Simulation summary

optB88-vdW//rev-vdW-DF2 gives the reaction CH3CHCH2* → CH3CCH2* + H* on Al-terminated θ-CuAl2(001) (remark: not checked against measurements) an energy of reaction with all species adsorbed separately of 0.08 eV. B2GP-PLYP-D3(BJ)//ωB97X-D3(BJ) predicts that the gas-phase dissociation SiMe2(NiPr2) → SiMe(NiPr2) + CH3 (remark: not checked against measurements) has a dissociation energy at 0 K of 2.02 eV. PBEsol predicts that wurtzite-structure Al0.83Sc0.17N with 8.33% of its cation sites occupied by In (stress-free, one quasi-random Al36Sc8In4N48 cell) (remark: the same calculation in r2SCAN+rVV10 missed its lab check) has a thickness coupling coefficient kt² of 11.6 %. HSE06 gives wurtzite-structure GaN with 33.3% of its cation sites occupied by Yb (stress-free, one quasi-random Ga32Yb16N48 cell, single domain) (remark: not checked against measurements) an elastic stiffness coefficient c11 (Voigt notation) of 256 GPa, an elastic stiffness coefficient c12 (Voigt notation) of 129 GPa, an elastic stiffness coefficient c13 (Voigt notation) of 117 GPa, an elastic stiffness coefficient c33 (Voigt notation) of 220 GPa and an elastic stiffness coefficient c44 (Voigt notation) of 72 GPa. RPBE//r²SCAN+rVV10 gives the reaction Y* + 3 F* + HCl(g) → Y vacancy + YF2Cl(g) + HF(g) at a top Y atom (originally bonded to 3 O and 3 F) on fluorinated Y2O3(111) surface of the bixbyite phase at a F coverage of 3.1 nm⁻² (1.94 nm² cell) (remark: r2SCAN+rVV10 missed its lab check on which materials etch) an overall reaction energy per atom removed of 6.15 eV. transition-state theory on rev-vdW-DF2//r²SCAN+rVV10 (no better than guessing on published processes) gives the initial uptake of Mo(CO)6 with no inhibitor on bare Mo(110) versus amorphous Si3N4 with 4.3 F and 4.3 NH per nm² (precursor at 10 Pa) (remark: this method missed its lab check on sticking probabilities; first steps on ideal surfaces, not a film's selectivity; one patch of a glass that a learned potential made; the slab has a lower form; this approach missed its lab check on selectivity; uptake on Mo(110) may be too high) a log10 of the uptake rate on Mo(110) over that on fluorinated Si3N4 (150 °C) of 15.4, a log10 of the uptake rate on Mo(110) over that on fluorinated Si3N4 (250 °C) of 13.2 and a log10 of the uptake rate on Mo(110) over that on fluorinated Si3N4 (350 °C) of 11.7. r2SCAN predicts that borosilicate glass (4 B : 15 Si) with a single Al interstitial (charge +3, mean over cells' lowest sites) (remark: the glass is a bond-switching model) has a QB(Al) of 2.60 e and a net spin moment of 0 Bohr magnetons. transition-state theory on ωB97M-V//r²SCAN+rVV10 gives the reaction Hf(NMe2)4 → HfC8H24N4(H)* (in which the surface's O-H bond parts, with what it took from the surface in brackets; Hf(NMe2)4 = tetrakis(dimethylamido)hafnium) at a full inhibitor layer of trichloro(propyl)silane (bound by Si(nPr)Cl3 + H* → SiC3H7Cl2* + HCl; 2.5 per nm²), less one molecule per cell, on amorphous HfO2 with 6.7 OH per nm² (1.19 nm² cell, gas at 10 Pa) (remark: not checked against measurements; one patch of a glass that a learned potential made; with estimated vibrations) a common logarithm of the forward reaction rate coefficient (per second, from the adsorbed state) at 250 °C of 10.0.